Simulation summary

zinc-blende GaAs in F-43m, defect pair of substitutional Si on the As site and a Ga vacancy, total magnetic moment 0 μB for q = 0 and 1 μB for q = -1 / HSE06 (remark: it has rearranged away from the named sites; the same atoms are lower as another defect; one charge is never the lowest (negative U); one vibration describes it poorly; such barriers missed their lab check, and real ones can be far lower) / classical electron capture barrier at charge 0 from the configuration coordinate diagram 0.06 eV
diamond cubic Si, defect pair of a substitutional Au dopant and an interstitial Cr atom, total magnetic moment 2 μB for q = +1 and 3 μB for q = 0 / r2SCAN (remark: may be a broken-symmetry spin state; from an extrapolated curve; such barriers missed their lab check, and real ones can be far lower) / classical electron capture barrier at charge +1 from the configuration coordinate diagram 1.28 eV / ΔE<sub>b</sub> for hole capture, q = 0 (classical, from potential energy curves along the configuration coordinate) 0.02 eV